Simulation summary

Crystal, Symmetry, Functional, Remark, ΔEf [eV atom⁻¹], observed
chalcopyrite lithium gallium selenide, -, MACE-MPA-0+D3(BJ) (machine-learned potential), -, -0.94, -
HfNb3C4, No. 65, PET-OMat-S (machine-learned potential), -, -0.66, -
Na2S5, C2/m, SevenNet-l3i5 (machine-learned potential), -, -0.39, "Na2S5 (Pnma): formation enthalpy = -410 kJ/mol, or -0.61 eV/atom (298.15 K)"
Mg4Zn4S5Se3, No. 156, r²SCAN, -, -1.23, -
ordered Mg0.5Zn0.5Au, No. 123, PBEsol, -, -0.41, -
Sr2Ag2Se3, C2/m, PBEsol, -, -1.18, -
Ti2Si, No. 194, HSE06, doubtful: it includes the strain energy of another functional's geometry, -0.69, -
Al3As2N, No. 36, LDA, -, -0.75, -
MgNb2B6, No. 191, RPA@r2SCAN, -, -0.61, -
CsLiSnBr4Cl2, No. 5, r2SCAN+D3(BJ), -, -1.55, -
NbZn2Al, P4/mmm, HSE06, -, -0.33, -
Sr2Bi2O7, Imma, r2SCAN+D4, -, -1.92, -
Y2Ir2Cu, No. 71, HSE06, -, -0.74, -
CaLaNO, No. 160, r²SCAN, -, -2.31, -
LiYAuAl, F-43m, vdW-DF, -, -0.63, -
Mg2HgZn2O5, No. 160, BEEF-vdW, -, -1.68, -
AgCu2Sn2, P-6m2, SOGGA, -, 0.17, -
NiCo3Si4, R3, LDA, doubtful: it includes the strain energy of another functional's geometry, -0.72, -
Be2ScWS3O3, No. 1, HSE06, -, -1.67, -
ordered HgSe0.375Te0.625, No. 156, PBEsol, -, -0.15, -
YMn2Ga2, No. 139, r²SCAN, not the ground state, -0.45, -
Cs2Au2ZrS3Se, No. 1, AM05, -, -0.94, -
Sn2Pb2SeTe3, No. 160, r2SCAN+rVV10, -, -0.42, -
ZnSnF6 (zinc hexafluorostannate), No. 149, RPA@r2SCAN, -, -2.61, -